rock-salt TiC (space group Fm-3m), Ge substituting for Ti, 1 in 16; PET-MAD-S 1.6 (machine-learned potential); substitution energy: 5.5 eV
AlTa₃C₂ MAX phase, substitutional Li on the Al site, 1 out of 8; GGA-PBEsol (remark: doubtful); substitution energy: 1.5 eV
Ga4Al2N5P (space group Cm), S substituting for P, 1 in 6; SevenNet-l3i5 (machine-learned potential); substitution energy: -1.0 eV
TaGe (space group P2₁3), substitutional As on the Ge site, 1 out of 16; r²SCAN+SOC (remark: doubtful: it includes the strain energy of another functional's geometry); substitution energy: -0.5 eV
Cd₂YSbO₆ (space group R3), substitutional P on the Sb site, 1 out of 4; GGA-PBEsol; substitution energy: -0.8 eV
langasite-type Sr₃Fe₃Si₂NbO₁₄, substitutional Sb on the Si site, 1 out of 6; r²SCAN (remark: not the ground state; doubtful); substitution energy: 6.5 eV
CdI2-type SnSe₂, substitutional Na on the Sn site, 1 out of 9; r²SCAN+D3(BJ)+SOC (remark: doubtful: it includes the strain energy of another functional's geometry); substitution energy: 1.3 eV
CuBi₂O₄ (space group P4/ncc), substitutional Cl on the O site, 1 out of 16; r²SCAN+D4 (remark: not the ground state; doubtful: it includes the strain energy of another functional's geometry); substitution energy: 1.9 eV